{"formula": "K3LaO3", "sg": "Imma", "xc": "r²SCAN", "hole effective mass along [100] [m_0]": 2.2, "hole effective mass along b [m_0]": 5.2}
{"formula": "orthorhombic K2O5Zr2", "sg": "Pnna, orthorhombic", "xc": "r²SCAN", "hole effective mass along [100] [m_0]": 12}
{"formula": "triclinic C16H26FeSe2Si2", "sg": "P-1, triclinic", "xc": "r2SCAN+rVV10", "hole effective mass at 3 degrees from the crystallographic a direction [m_0]": 48}
{"formula": "rhombohedral KPrSSe", "sg": "R3m, rhombohedral", "xc": "r2SCAN+rVV10", "m_h* (ab plane) [m_0]": 0.63, "hole mass parallel to the c-axis [m_0]": 3.1}
{"formula": "trigonal Cr2CsO8Y", "sg": "P-3m1, trigonal", "xc": "r²SCAN", "m_h* (ab plane) [m_0]": 2.6, "hole mass parallel to the c-axis [m_0]": 24}
{"formula": "orthorhombic C6H7BrO3", "sg": "P212121, orthorhombic", "xc": "r2SCAN+rVV10", "hole mass parallel to the c-axis [m_0]": 6.0, "hole effective mass along [100] [m_0]": 6.6, "hole effective mass along b [m_0]": 11}
{"formula": "TlIn2WF8", "sg": "C2/m", "xc": "r2SCAN+U", "hole mass 7° off the c-axis [m_0]": 0.54, "hole effective mass at 7° from the normal to the bc plane [m_0]": 3.2, "hole effective mass along b [m_0]": 12}
{"formula": "Cs3IO5", "sg": "Cmcm", "xc": "r²SCAN", "hole mass parallel to the c-axis [m_0]": 9.9}
{"formula": "Bi2CoTiO6", "sg": "Pm", "xc": "r2SCAN+U", "hole eff. mass (8° from [101]) [m_0]": 3.1, "hole effective mass along b [m_0]": 6.2, "hole eff. mass (15° from [10−1]) [m_0]": 15}
{"formula": "In(SeO3)(OH)", "sg": "P-1", "xc": "r²SCAN", "hole eff. mass (18° from [101]) [m_0]": 4.9, "hole eff. mass (10° from [11−1]) [m_0]": 5.8, "hole eff. mass (25° from [1−1−1]) [m_0]": 6.8}
{"formula": "C6H4O2NI", "sg": "P21", "xc": "r2SCAN+rVV10", "hole effective mass along b [m_0]": 1.9, "hole effective mass along [100] [m_0]": 6.2}
{"formula": "alpha-silver gallium oxide", "sg": "R-3m, rhombohedral", "xc": "r²SCAN", "m_h* (ab plane) [m_0]": 0.93, "hole mass parallel to the c-axis [m_0]": 1.1}
{"formula": "orthorhombic BrClSn", "sg": "Pnma, orthorhombic", "xc": "r2SCAN+rVV10", "hole effective mass along b [m_0]": 1.0, "hole effective mass along [100] [m_0]": 1.2, "hole mass parallel to the c-axis [m_0]": 3.0}
{"formula": "NaAlH4", "sg": "I41/a", "xc": "r²SCAN", "m_h* (ab plane) [m_0]": 2.6, "hole mass parallel to the c-axis [m_0]": 4.8}
{"formula": "monoclinic ordered MgSiAs0.5P1.5", "sg": "C2, monoclinic", "xc": "r²SCAN", "hole effective mass at 16° from the normal to the bc plane [m_0]": 0.35, "hole effective mass along b [m_0]": 0.63, "hole mass 16° off the c-axis [m_0]": 0.68}
{"formula": "orthorhombic Ba2OS", "sg": "Pnma, orthorhombic", "xc": "r2SCAN+rVV10", "hole effective mass along [100] [m_0]": 2.0, "hole effective mass along b [m_0]": 4.4, "hole mass parallel to the c-axis [m_0]": 6.1}
{"formula": "monoclinic P2SiSr", "sg": "C2/c, monoclinic", "xc": "r²SCAN", "hole effective mass at 2 degrees from the crystallographic a direction [m_0]": 1.9, "hole effective mass along b [m_0]": 2.4, "hole effective mass at 2° from the c* axis [m_0]": 8.7}
{"formula": "triclinic C14H15Cl2HgN3", "sg": "P-1, triclinic", "xc": "r2SCAN+rVV10", "hole eff. mass (19° from [1−11]) [m_0]": 2.5, "hole effective mass m_h* at 2° from [010] [m_0]": 5.4, "hole eff. mass (9° from [10−1]) [m_0]": 35}
{"formula": "α-zinc orthovanadate", "xc": "r²SCAN", "hole effective mass along [100] [m_0]": 1.3, "hole mass parallel to the c-axis [m_0]": 1.7, "hole effective mass along b [m_0]": 5.3}
{"formula": "monoclinic Cs5F4I", "sg": "C2/m, monoclinic", "xc": "r2SCAN+rVV10", "hole effective mass along b [m_0]": 0.47}
{"formula": "monoclinic Gd2O4Zn", "sg": "C2/m, monoclinic", "xc": "r²SCAN", "hole effective mass along [100] [m_0]": 1.4, "hole effective mass along b [m_0]": 3.1, "m_h* (⊥ ab plane) [m_0]": 16}
{"formula": "monoclinic O6PuTlV", "sg": "C2, monoclinic", "xc": "r²SCAN", "hole effective mass along b [m_0]": 6.3, "hole eff. mass (4° from [10−1]) [m_0]": 11, "hole eff. mass (5° from [101]) [m_0]": 26}
{"formula": "rhombohedral BiCo3MgO8", "sg": "R-3m, rhombohedral", "xc": "r2SCAN+U", "m_h* (ab plane) [m_0]": 3.1, "hole mass parallel to the c-axis [m_0]": 17}
{"formula": "monoclinic zinc selenite", "sg": "P21/c, monoclinic", "xc": "r²SCAN", "hole eff. mass (18° from [101]) [m_0]": 1.9, "hole eff. mass (10° from [10−1]) [m_0]": 3.3, "hole effective mass along b [m_0]": 4.1}
{"formula": "monoclinic LaLiO2", "sg": "P21/c, monoclinic", "xc": "r²SCAN", "hole eff. mass (6° from [101]) [m_0]": 1.1, "hole eff. mass (7° from [10−1]) [m_0]": 3.1, "hole effective mass along b [m_0]": 11}
{"formula": "Cs2LaBiSe4", "sg": "P2/m", "xc": "r2SCAN+rVV10", "hole effective mass at 3 degrees from the crystallographic a direction [m_0]": 0.33, "hole effective mass at 3° from the c* axis [m_0]": 2.0, "hole effective mass along b [m_0]": 2.2}
{"formula": "orthorhombic H2InRb", "sg": "Pnma, orthorhombic", "xc": "r²SCAN", "hole effective mass along b [m_0]": 0.11, "hole effective mass along [100] [m_0]": 16, "hole mass parallel to the c-axis [m_0]": 16}
{"formula": "C15H18O7", "sg": "P21", "xc": "r2SCAN+rVV10", "hole effective mass along b [m_0]": 26}
{"formula": "monoclinic Hf2N2O", "sg": "P2/c, monoclinic", "xc": "r²SCAN", "hole eff. mass (6° from [101]) [m_0]": 0.74, "hole eff. mass (12° from [10−1]) [m_0]": 1.7, "hole effective mass along b [m_0]": 2.1}
{"formula": "tetragonal F4HgTl4", "sg": "I4/m, tetragonal", "xc": "r2SCAN+rVV10", "m_h* (ab plane) [m_0]": 0.87, "hole mass parallel to the c-axis [m_0]": 0.95}
{"formula": "Cs8Ga11Cl", "sg": "R-3c", "xc": "r²SCAN", "m_h* (ab plane) [m_0]": 3.9, "hole mass parallel to the c-axis [m_0]": 2.6}
{"formula": "triclinic MoNd2O10Se2", "sg": "P-1, triclinic", "xc": "r²SCAN", "hole mass 4° off the (010) normal [m_0]": 6.0, "hole effective mass at 5 degrees from the crystallographic a direction [m_0]": 27}